Computed values

Calculations on C atoms randomly occupying interstitial sites in cubic molybdenum in Im-3m, cubic (mean over directions with stationary atoms, 12.0 defects for every 100 sites of the host lattice) with r²SCAN + Kubo-Greenwood on PBEsol geometries (remark: not checked against measurements) yield a residual electrical resistivity of 58.6 μΩ-cm and a ρ_res/c (c = defect concentration) of 4.9 μΩ cm per % of sites.

With r2SCAN, we obtain for interstitial H in amorphous In-Ga oxide (In:Ga = 1:5) (charge +1, as a hydroxyl whose O is bonded to Ga at 1.86 Å, Ga at 1.96 Å, with the next O 1.78 Å from H) (remark: a learned potential made the glass; this method's wavenumbers just missed their lab check) an ω(O-H), harmonic stretch of 3392 cm^-1, an O–H bond length of 0.982 Å and a net Bader charge of H of 0.63 e.

With HSE06, we obtain for a Si atom (bonded to 3 O at 1.63 to 1.65 Å; 1.4 Å from the defect's centre; 3.6 Å into the amorphous SiO2 from the interface at the Ga face (0001) of GaN) at an O vacancy (charge 0; 3.6 Å into the amorphous SiO2 from the interface at the Ga face (0001) of GaN) in a stack of SiO2/GaN stack with interfaces on the polar GaN faces (remark: one small model of the interface) a ground-state intrinsic atomic orbital charge q_IAO of Si of 1.37 e.

With r2SCAN, we obtain for a Ga atom (bonded to 4 O; 2.84 Å from the defect) at an O vacancy holding one H (charge +1; as H on metal; the missing O was bonded to 3 Ga; nearest metals Ga at 1.8 Å, Ga at 2.0 Å, Ga at 2.1 Å, Ga at 2.8 Å and Ga at 3.4 Å) in amorphous In-Ga-Zn-O (In:Ga:Zn = 1:4:1) (remark: such values missed their lab check; a learned potential made the glass) a quadrupole interaction constant C_Q of the ⁷¹Ga nucleus of -15.4 MHz and a quadrupolar asymmetry parameter ηQ of 0.11.

Calculations on a single Ag adatom on Ag(111) under 3% of biaxial tension with RPBE (remark: the same calculation in r2SCAN+rVV10 missed its lab check on metal adatoms) yield an atomic adsorption energy with respect to the isolated atom (negative means binding) of -1.568 eV.

Calculations on a silicon dangling bond with three oxygen back bonds near the interface between SiO2 and Si(001) (model 2) (2.6 Å into the amorphous SiO2 from interface 1, total charge 0, reaction: Si• + NH3 → Si-NH2 + H) with RPBE + transition-state theory with a kT/h prefactor (remark: one path at one site in one model; the released atom ends up bonded, not free; an end point may not be fully relaxed; a higher saddle may be missing; more than one step, with one saddle converged; not checked against measurements) yield a log10 kf (kf in s⁻¹, ZPE-corrected) at 125 °C of 3.7 and a log10 kf (kf in s⁻¹, ZPE-corrected) at 400 °C of 7.7.

Calculations on an O self-interstitial in m-zirconium dioxide (charge +2, atom: Zr with 8 O at 2.05 to 2.29 Å, 2.3 Å from the defect) with PBEsol ΔSCF on r²SCAN geometries (remark: such values missed their lab check, which had only other elements) yield a Zr 3d binding energy shift with respect to the pristine bulk of 0.57 eV.

Calculations on a parallel bilayer of WSi2N4 on MoSi2N4 in AbBcBbA CaAbAaC stacking (site order bottom to top, uppercase = anion, coherently strained layers) with optB86b-vdW (remark: not checked against measurements) yield an electrostatic potential offset between vacuum plateaus (top minus bottom) of -138.2 mV, a wavenumber of the rigid-layer shear mode of 16.4 cm^-1 and a rigid-layer LBM frequency of 30.3 cm^-1.

With HSE06 on r²SCAN geometries, we obtain for an O atom (bonded to 1 In, 1 Ga and 1 Zn at 1.86 to 2.18 Å) in amorphous In-Ga-Zn-O (In:Ga:Zn = 2:1:2) (defect-free, melt-quenched sample 4) (remark: such values missed their lab check; a learned potential made the glass) a ¹⁷O QCC (C_Q) of 4.83 MHz.

Calculations on Ta((CH3)3CN)(N(CH3)2)3 adsorbed on Al-terminated Al3Ta(110) with r²SCAN+rVV10//rev-vdW-DF2 (remark: the same calculation in rev-vdW-DF2 missed its lab check on binding energies) yield an adsorption Gibbs free energy ΔG_ads(T, p) at T = 200 °C and p = 10 Pa, harmonic approximation of -0.88 eV, an adsorption Gibbs free energy ΔG_ads(T, p) at T = 300 °C and p = 10 Pa, harmonic approximation of -0.49 eV and an adsorption Gibbs free energy ΔG_ads(T, p) at T = 400 °C and p = 10 Pa, harmonic approximation of -0.11 eV.

Calculations on a Ti-for-Hf substitution paired with an interstitial F atom in baddeleyite-type hafnia (energetically preferred configuration in each charge state) with HSE06 (remark: not checked against measurements) yield a ΔE_form at ε_vol = -1.5% (hydrostatic), q = -1, EF at VBM of -37 meV, a ΔE_form at ε_vol = +1.5% (hydrostatic), q = -1, EF at VBM of 55 meV, a strain-induced shift in formation energy under -2% in-plane biaxial strain on (001), q = -1, EF = E_VBM of -144 meV, a strain-induced shift in formation energy under +2% in-plane biaxial strain on (001), q = -1, EF = E_VBM of 96 meV, a formation energy change ΔE_form at the VBM for defect charge -1 (uniaxial stress ∥ [100], -1% strain) of -38 meV and a formation energy change ΔE_form at the VBM for defect charge -1 (uniaxial stress ∥ [100], +1% strain) of 37 meV.

Calculations on the gas-phase dissociative electron attachment e⁻ + Mo(NtBu)2Br → Mo(NtBu)2⁻ + Br with ωB97M-V//ωB97X-D3(BJ) (remark: not checked against measurements) yield a thermodynamic threshold energy at 0 K of 2.68 eV.

With r²SCAN ΔSCF, we obtain for an In atom (with a share of the trapped electrons; neighbours O at 2.10, 2.15, 2.25 and 2.30 Å; nearest metal In at 2.84 Å; 1.83 Å from the defect) at an O vacancy (charge 0; the missing O was bonded to 4 In; nearest metals In at 1.7 Å, In at 1.8 Å, In at 2.5 Å, Zn at 2.9 Å and In at 2.9 Å) in amorphous ternary oxide containing indium and zinc in a mole ratio of 1 to 2 (remark: not checked against measurements; a learned potential made the glass; includes a lasting rearrangement of the glass) an In 3d binding energy relative to the average for indium in the defect-free film of 0.19 eV.

With r²SCAN+rVV10//rev-vdW-DF2, we obtain for the reaction CHCH2CCCH* → CH2CCCH* + CH* on Rh(211) (remark: not checked against measurements; the slab's lower magnetic state isn't used) a reaction energy E_rxn, non-interacting separate adsorbates of -0.75 eV.

With ωB97M-V//r²SCAN+rVV10, we obtain for SiH(NMe2)3 adsorbed on amorphous InGaZnO4 with 6.9 OH per nm² (coverage 0.86 per nm², intact) (remark: not checked against measurements; one small patch, and a learned potential made the glass; the surface is metastable, as it has a lower form; at best metastable, as a reacted form is lower in r2SCAN+rVV10) an E_ads (negative for stable adsorption) of -1.23 eV.

With binary-encounter-Bethe (BEB) theory on Hartree-Fock orbitals with an ωB97M-V threshold, we obtain for gaseous Cr(OH)2 (name: dihydroxochromium) (remark: not checked against measurements; Hartree-Fock's electronic state may differ from DFT's) a peak electron-impact TICS of 7.05 Å² and an incident electron energy at maximum ionization cross section of 96 eV.

Calculations on oxygen vacancy in amorphous In–Ga–O (In:Ga = 3:1) (180-atom model no. 3) with DD-PBE0 + transition-state theory with r²SCAN prefactors (remark: a learned potential made the glass; not checked against measurements) yield a log₁₀(D / cm² s⁻¹) in charge state +2 at 100 °C of -18.5, a log₁₀(D / cm² s⁻¹) in charge state +2 at 200 °C of -14.9, a log₁₀(D / cm² s⁻¹) in charge state +2 at 300 °C of -12.5 and a log₁₀(D / cm² s⁻¹) in charge state +2 at 400 °C of -10.9.

With ωB97X-D3(BJ), we obtain for an intermediate of the gas-phase protolysis MoO2I2 + N2H4 → MoO2(NH2NH)I + HI (singlet, whose only reacting bonds are the old H-N and the new Mo-N) a length of the Mo–I bond that is cleaved in the reaction of 4.31 Å, a Mo-I MBO (bond broken on reaction) of 0.04, a length of the H–N bond that is cleaved in the reaction of 1.07 Å, a H-N MBO (bond broken on reaction) of 0.77, a molybdenum–nitrogen distance for the bond that the reaction forms of 2.11 Å and a molybdenum-nitrogen bond order from Mayer analysis for the bond that the reaction forms of 1.11.

Calculations on a surface Zn atom (bonded to 3 O, and to O of the adsorbate; 1.4 Å below the adsorbate-free surface's top heavy atom) beside the adsorbed product of the step OH* + CF3COOH → O2CCF3* + H2O on hydroxyl-terminated wurtzite ZnO(0001) with bridging OH at a surface density of 5.6 nm⁻² (surface coverage 0.92 nm⁻²) with r²SCAN ΔSCF on r²SCAN+rVV10 geometries (remark: its lab check passed, but had no case like this; the slab has an unscreened polarization field; the slab's own field lowers the top's lines by roughly 0.2 eV against the substrate's; its calibration, in a metal, may not carry over; the product may have lower forms) yield an EB(Zn 2p3/2) (adsorbate-free surface E_vac = 0, calibrated to one experimental line) of 1024.23 eV.

Calculations on Ni(CH2CHCH)(ads) on NiAl(110) with Al/Ni termination with r²SCAN+rVV10//rev-vdW-DF2 (remark: the same calculation in rev-vdW-DF2 missed its lab check) yield a formation energy w.r.t. Ni(s) + CH4(g) + H2(g) of 4.22 eV.

Calculations on bis(ethylcyclopentadienyl)ruthenium adsorbed on a full inhibitor layer of HCOOH (bound by HCOOH → CHO2* + ½ H2; 6.7 per nm²) on bare Cu(111) (1.48 nm² cell) with transition-state theory on rev-vdW-DF2//r²SCAN+rVV10 (remark: not checked against measurements; with estimated vibrations) yield a molecular desorption activation energy from the local Arrhenius slope at 250 °C of 0.73 eV, a log10 of the molecular desorption rate constant in s⁻¹ at 150 °C of 9.5, a log10 of the molecular desorption rate constant in s⁻¹ at 250 °C of 11.2 and a log10 of the molecular desorption rate constant in s⁻¹ at 350 °C of 12.3.

With r²SCAN on HSE06 geometries, we obtain for a Fe-for-Ga substitution paired with an interstitial H atom in gallium nitride (charge +1, spin 5/2, about C3v symmetry, nucleus: N with 4 Ga at 2.01 to 2.08 Å and 1 Fe at 2.21 Å, 2.21 Å from the atom with the most spin) a quadrupolar coupling constant CQ for nitrogen-14 of 0.77 MHz and a ∫(ρ↑ − ρ↓) dV over the atom's Voronoi cell of 0.149 electrons.

Calculations on an O atom (bonded to 2 Si at 1.61 to 1.71 Å with an angle of 130°; 2.7 Å from the defect's centre; 1.4 Å into the amorphous SiO2 from the interface) at interstitial H (charge -1; at the interface) in a stack of SiO2/Si0.75Ge0.25(110) stack with the Si0.75Ge0.25 coherently strained to silicon with HSE06 (remark: one small model of the interface) yield a ground-state intrinsic atomic orbital charge q_IAO of O of -0.93 e.

With r2SCAN, we obtain for an O atom (bonded to 1 In and 3 Zn; 2.84 Å from the defect) at an O vacancy holding one H (charge +1; as H on metal; the missing O was bonded to 1 In, 1 Ga and 2 Zn; nearest metals Ga at 1.7 Å, In at 2.2 Å, Zn at 2.9 Å, Zn at 3.0 Å and Zn at 3.0 Å) in amorphous In-Ga-Zn oxide (In:Ga:Zn = 3:1:2) (remark: such values missed their lab check; a learned potential made the glass; includes a lasting rearrangement of the glass) a ¹⁷O QCC (C_Q) of -3.30 MHz and a quadrupolar asymmetry parameter ηQ of 0.28.

Calculations on an O atom (neighbours Ga at 1.89 Å (which has 4 O), Zn at 2.12 Å (4 O), In at 2.12 Å (5 O), In at 2.20 Å (5 O); 2.66 Å from the defect) at interstitial H (charge 0; as H on metal; nearest metals Zn at 1.7 Å, Ga at 2.5 Å, In at 2.8 Å, Ga at 2.9 Å and In at 2.9 Å) in amorphous In-Ga-Zn-O (In:Ga:Zn = 3:2:1) with LAK on r²SCAN geometries (remark: a learned potential made the glass; this form is never the stable one in HSE06) yield a ¹⁷O a_iso of -17.2 MHz, a smallest-magnitude principal value of the ¹⁷O hyperfine tensor of -9.2 MHz, a principal ¹⁷O HFCC (middle in magnitude) of -9.3 MHz and a largest-magnitude principal component of the oxygen-17 hyperfine interaction of -32.9 MHz.

Calculations on WO(OH) adsorbed on Si-terminated tetragonal WSi2(112) with RPBE//rev-vdW-DF2 (remark: the same calculation in rev-vdW-DF2 missed its lab check; some starts fell apart, so it may be short-lived) yield a formation energy w.r.t. W(s) + H2O(g) + H2(g) of -1.12 eV.

Calculations on an O atom (bonded to 1 In, 1 Ga and 2 Zn at 1.87 to 2.18 Å) in amorphous In-Ga-Zn-O (In:Ga:Zn = 1:1:2) (defect-free, melt-quenched sample 1) with HSE06 on r²SCAN geometries (remark: such values missed their lab check; a learned potential made the glass) yield a ¹⁷O QCC (C_Q) of -2.96 MHz.

With ωB97M-V//ωB97X-D3(BJ), we obtain for the gas-phase ion-pair formation e⁻ + Ge(dmamp)2 → Ge(dmamp)⁺ + dmamp⁻ + e⁻ (dmamp: 1-dimethylamino-2-methyl-2-propoxo) (remark: not checked against measurements) a thermodynamic threshold energy at 0 K of 7.37 eV.

With LAK + Boltzmann transport with a constant mean free path, we obtain for rhombohedral ordered Na0.5Li2.5Sn2 in R3m, rhombohedral (structure optimized with r2SCAN) (remark: not checked against measurements) a transverse orbital magnetoresistance Δρ/ρ at Bλ = 100 T nm (averaged over three axes) of 2.5 %, a transverse orbital magnetoresistance Δρ/ρ at Bλ = 1000 T nm (averaged over three axes) of 58 %, a longitudinal orbital MR (three-axis average, field × mean free path = 100 T nm) of 1.3 % and a longitudinal orbital MR (three-axis average, field × mean free path = 1000 T nm) of 24 %.

With HSE06 ΔSCF on r²SCAN geometries, we obtain for an O atom (neighbours Ga at 1.84 Å (which has 4 O), Zn at 1.94 Å (4 O), In at 2.08 Å (5 O); 3.46 Å from the defect) at an O vacancy (charge +2; the missing O was bonded to 3 In and 1 Zn; nearest metals Zn at 2.1 Å, In at 2.5 Å, In at 2.8 Å, In at 2.9 Å and Zn at 3.2 Å) in amorphous In-Ga-Zn-O (In:Ga:Zn = 5:1:3) (remark: not checked against measurements; a learned potential made the glass; includes a lasting rearrangement of the glass; without the cell's charged background, about 0.2 eV higher per unit of positive charge) an O 1s binding energy relative to the average for oxygen in the defect-free film of 0.63 eV.

With DD-RSH-CAM, we obtain for an interstitial As atom in beta-silicon nitride in P6_3/m, hexagonal (remark: a lower state may be missing; this method missed its lab check) a (3-/1-) charge transition level above the VBM of 5.12 eV and a (3-/1-) charge transition level below the CBM of 1.76 eV.

Calculations on the reaction ScI3* → ScI2* + I* on Sc/Si-terminated ScSi(010) (axes c < a < b) with optB88-vdW//rev-vdW-DF2 (remark: this method puts whole depositions too far uphill; the program warned about an electronic state) yield a reaction energy E_rxn, non-interacting separate adsorbates of 0.43 eV.